DFT results

crystal	space group	functional	calculated VBM–CBM gap [eV]
CrVS4	C2, No. 5	DFT-HSE06	0.67
Y3AsO7	Cmcm, No. 63	DFT-HSE06	4.60
C22H22Cl2CuN2O8S2	P-1	DFT-HSE06	3.02
BaPtUO6	P-31c, No. 163	DFT-HSE06	3.03
MnPt5Cu4	Pmma, No. 51	DFT-r2SCAN	0.00
Na3Ba2USe6	C2/m, No. 12	DFT-HSE06	2.13
C6H6N10O10	P21/c, No. 14	DFT-HSE06	2.88
Sr3MoO6	C2/m	DFT-HSE06	3.59
Nb(PF6)F4	P-1, No. 2	DFT-HSE06	6.77
SrRh2Si9	C2/c, No. 15	DFT-r2SCAN	0.24
Ca2PdPt4Sb3	P-4m2, No. 115	DFT-r2SCAN	0.00
Tl2PbNpF8	I-4m2, No. 119	DFT-HSE06	3.46
Ni2MoGa	P4/mmm, No. 123	DFT-r2SCAN	0.00
Y2FeNi3P4	P-4m2, No. 115	DFT-r2SCAN	0.00
Ba2EuNbO6	C2/c, No. 15	DFT-HSE06	3.71
NaInGeS4	Cmcm, No. 63	r²SCAN+rVV10	1.82
Sc2SeI2	R-3m, No. 166	DFT-HSE06	0.00
Ba3Zn2In2Ge4	P-3m1, No. 164	DFT-HSE06	0.00
TlAgRe2O8	C2/m, No. 12	DFT-HSE06	4.25
MgZnW2N4	P-3m1, No. 164	DFT-HSE06	1.24
NaMnSi2O6	C2/c, No. 15	DFT-HSE06	2.95
LiYO2	Pnma, No. 62	DFT-HSE06	6.35
La3Pd9PtB2	P-3m1, No. 164	DFT-r2SCAN	0.00
LaScTcO6	C2, No. 5	DFT-HSE06	1.64